- amorphous SiO2 with 4.1 OH per nm², reaction O-H* + Si2H6 → O-SiH2(SiH3)* + H2, 1.45 nm² cell, gas at 10 Pa: transition-state theory on HSE06-D3(BJ)//r²SCAN+rVV10 (remark: r2SCAN+rVV10 missed its lab check on sticking probabilities; one patch of a glass that a learned potential made; the slab has a lower form) Arrhenius activation energy of the reaction from the adsorbed state (250 °C) 1.49 eV, log10 of the rate constant of the reaction from the adsorbed state in s⁻¹ (250 °C) -3.7, log10 of the reverse rate constant in s⁻¹ (250 °C) -10.8, log10 of the reaction probability per collision (250 °C) -13.8